## •N≡Ga2Al dangling bond with an added F, near the interface of SiO2 on polar-face Al0.25Ga0.75N, 1.1 Å deep in Al0.25Ga0.75N, interface 2, N-face (000-1) Al0.25Ga0.75N/SiO2
HSE06 results
remark: one site in one model; the site was built around H, so may be tight; a lower structure may be missing; not checked against measurements
energy released on binding a free F atom, with the defect in charge state 0 both before and after: 2.14 eV
fluorine binding energy referenced to the free atom (Fermi energy at the Al0.25Ga0.75N valence-band maximum, positive if favourable): 2.14 eV
F binding energy Eb (free-atom reference, positive if bound, EF at Al0.25Ga0.75N midgap): 2.03 eV

## amorphous InGaO_x (In/Ga = 1/2), In atom (bonded to 6 O; 3.35 Å from the defect) at interstitial H (charge -1; as H on metal; nearest metals Ga at 1.7 Å, Ga at 1.9 Å, In at 3.3 Å, Ga at 3.4 Å and Ga at 3.4 Å)
r²SCAN results
remark: such values missed their lab check, which had only other elements; a learned potential made the glass; usually not the lowest form at this charge; the sign means little, as η is near 1
C_Q(¹¹⁵In): -207 MHz
ηQ: 0.97

## Ga-for-Si substitution near the interface of a-SiO2 capping a-InGaZnO4 (model 2), 5.7 Å from interface 1 in a-SiO2, coordinated by 4 O
HSE06 results
remark: one site in one model; this method missed its lab check
isotropic O-17 hyperfine coupling constant of the atom with the largest spin density, charge state 0: -45.0 MHz

## 4H-silicon carbide, germanium incorporated on the silicon sublattice neighboring beryllium incorporated on the silicon sublattice, 4H polytype, charge -2, on the Si site with 4 C at 1.89 to 1.90 Å, atom: C with 2 Si at 1.83 Å, 1 Be at 1.87 Å and 1 Ge at 1.91 Å, 1.9 Å from the defect
HSE06 ΔSCF on r2SCAN geometries results
remark: such values missed their lab check
ΔEB(C 1s) relative to the same site in the perfect lattice: -1.68 eV
ΔEB(C 1s) relative to the perfect-crystal C site average: -1.66 eV

## Si(OH)2(NH2)(OSiH3) + H2O2 reaction yielding Si(OH)2(NH2)(OOH) + SiH3(OH) in water, 1 M undissociated species in pure water, implicit solvent only
ωB97M-V/C-PCM//B3LYP-D4 results
remark: checked against only a few measurements
ΔG_rxn at 25 °C: 26.2 kJ/mol

## amorphous In-Ga-Zn-O (In:Ga:Zn = 3:2:1), O atom (of a hydroxyl; neighbours Ga at 1.97 Å (which has 5 O), In at 2.22 Å (6 O), In at 2.36 Å (6 O); H at 1.007 Å; 1.01 Å from the defect) at interstitial H (charge -1; as a hydroxyl; nearest metals Ga at 2.4 Å, In at 2.7 Å, Ga at 2.8 Å, Ga at 3.0 Å and Ga at 3.0 Å)
HSE06 on r2SCAN geometries results
remark: such values missed their lab check; a learned potential made the glass; metals trap two of the electrons, and in HSE06 such forms are almost never as stable as charge +1; the sign means little, as η is near 1
¹⁷O quadrupole coupling C_Q (eQV_zz/h): 4.44 MHz
ηQ: 0.78

## α-quartz silica (No. 154), tin incorporated on the silicon sublattice neighboring germanium incorporated on the silicon sublattice, charge -1, spin 1/2, about C1 symmetry, nucleus: Ge with 4 O at 1.71 to 1.75 Å, part of the defect, 3.0 Å from the atom with the most spin
r2SCAN on HSE06 geometries results
remark: a lower, rearranged state exists; the isotropic part lacks core polarization
isotropic ⁷³Ge hyperfine constant: -0.44 MHz
⁷³Ge axial hyperfine parameter b (defined by A∥ = a + 2b): 0.31 MHz

## excess boron atom in a-Ti35Si22N43, averaged over cells, highest saddle of the easiest percolating path
r²SCAN results
remark: a learned potential made the glass
dNN of B: 1.74 Å
B coordination number: 4.7

## zinc-blende GeSi (F-43m), Ce on Ge's site
HSE06 results
remark: a charge may not be stable; not converged with the cell's size; not checked against measurements
emission FWHM at 300 K for electron capture in charge state 0: 0.27 eV

## a shorted capacitor of polar (Pca21) Hf0.5Zr0.5O2 (001) between W(110) electrodes, 8 cation planes thick, ordered alloy, bcc W strained to fit the film, single domain, polarization counted from cubic fluorite, with Ga in place of all the outermost cations and 1/2 O removed for each outermost cation at its top interface, at the top electrode
PBEsol on r2SCAN+rVV10 geometries results
remark: the same calculation in r2SCAN+rVV10 missed its lab check; an interface reacted; includes any change in the interface's bonding
n-type SBH difference between polarization states (away from minus toward the electrode): 0.93 eV

## Mo at the [1-10]-tilt Σ3 (111) symmetric grain boundary in bcc W, solute in place of W, solute density per area 5.75 nm⁻²
LAK + Landauer transport results
remark: the same calculation in r2SCAN missed its lab check on pure metals' clean boundaries; may not be converged
ΔRA relative to the clean boundary: 0 fΩ m²
area-normalized resistance: 1.67 fΩ m²
average reflection probability R: 55.3 %
Landauer conductance per unit cross-sectional area: 0.3304 ×10¹⁵ S/m²

## C (carbon) (No. 227), aluminum at a substitutional site neighboring aluminum at a substitutional site, minimum-energy configuration at every charge state
HSE06 results
Ω_rel at q = 0: 16.2 Å^3
rate of change of formation energy with (001) in-plane biaxial tensile strain at charge 0: -838 meV/%
strain derivative of the defect formation energy for uniaxial stress along [110] (tensile strain positive), charge state 0, minimum over defect orientations: -558 meV/%
strain derivative of the defect formation energy for uniaxial stress along [110] (tensile strain positive), charge state 0, maximum over defect orientations: -272 meV/%